Simulation summary

Formula; Case; Method; Remark; Core-level Ru 3d5/2 binding energy (from the Fermi level, calibrated to one measured line) [eV]; Core-level Ru 3d5/2 binding-energy shift (relative to the substrate's own line) [eV]
bare Ru(0001); "surface Ru atom (bonded to 9 Ru, and to Mo of the adsorbate; 0.1 Å below the adsorbate-free surface's top heavy atom) beside intact adsorbed MoCl5, coverage 0.99 per nm²"; PBEsol ΔSCF on r2SCAN+rVV10 geometries; its lab check passed, but had no case like this; 279.76; -0.23